At the SG4 level, the (11-20) ordered In₀.₂Ga₀.₈As₀.₆Sb₀.₄ surface (space group R3m) (4.2 Å film) shows an electron affinity of 3.64 eV. At the HSE06 level, the (001) surface of SbVO4 (space group P21/c) (7.7 Å film) (remark: not the ground state; doubtful) shows an electron affinity of 4.71 eV. According to PBEsol, the (101) surface of MgZrN2 (space group I41/amd) (4.0 Å film) has an electron affinity of 2.41 eV. At the SCAN+rVV10 level, the (010) HgSSe₂Zn₂ surface (space group Cm) (6.0 Å film) shows an electron affinity of 4.12 eV. According to rVV10, a sheet of HBiSe2O6 (space group Cc) (3 layers) (remark: doubtful) has an electron affinity of 2.59 eV. According to HISS+SOC, the (100) ordered AlP₀.₈Sb₀.₂ surface (space group I-4) (8.8 Å film) has an electron affinity of 4.40 eV. At the LDA level, the (11-20) ordered Na₀.₅Li₀.₅BeP surface (space group P-3m1) (3.6 Å film) shows an electron affinity of 2.55 eV. At the PBEsol level, the (110) fluorite-type radium difluoride surface (6.7 Å film) shows an electron affinity of 0.94 eV. At the HSE06 level, the (100) surface of Zn3SSeTe (space group Imm2) (10.1 Å film) shows an electron affinity of 3.42 eV. At the HSE06+D3(BJ) level, a nanosheet of HfS₈SnV₂ (space group Pm) (1 layer) (remark: doubtful) shows an electron affinity of 6.28 eV. At the SCAN+rVV10 level, the (11-20) surface of MgCN2 (space group P63/mmc) (8.1 Å film) shows an electron affinity of 1.83 eV. At the HSE06 level, the (100) ordered In₀.₄Al₀.₆P surface (space group C2) (13.3 Å film) shows an electron affinity of 3.34 eV. According to PBEsol, the (010) Ca₅O₆Zn surface (space group C2/m) (5.0 Å film) has an electron affinity of 1.78 eV. At the LDA level, the (11-20) yttrium selenide fluoride surface (space group P6₃/mmc) (9.9 Å film) shows an electron affinity of 4.55 eV. According to HSE06, the (100) surface of MgGaAs (space group C2) (14.8 Å film) has an electron affinity of 4.16 eV. According to PBEsol, the (100) ClNaO₂ surface (space group C2/c) (5.8 Å film) has an electron affinity of 2.16 eV. According to PBEsol, the (100) GdKTe₄ surface (space group P4/nbm) (13.5 Å film) has an electron affinity of 3.98 eV. At the r²SCAN+SOC level, the (100) surface of CsCuS (space group Cmcm) (10.5 Å film) shows an electron affinity of 0.79 eV. According to PBEsol, the (010) CSi₃Sn₂ surface (space group Cm) (3.8 Å film) has an electron affinity of 4.14 eV. At the WC level, the (11-20) AsBiK₆ surface (space group P-6m2) (11.9 Å film) shows an electron affinity of 1.53 eV. At the HSE06 level, the (010) aluminum orthoniobate surface (space group P2₁2₁2) (4.9 Å film) shows an electron affinity of 3.43 eV. According to r2SCAN, the (001) GeSe₃Sr surface (space group C2/m) (18.8 Å film) has an electron affinity of 3.45 eV. According to PBEsol, the (11-20) AlBNP surface (space group P3m1) (9.5 Å film) has an electron affinity of 3.53 eV. According to PBEsol, the (100) HgC₄N₂H₄Br₂ surface (space group C2/m) (17.9 Å film) has an electron affinity of 3.96 eV.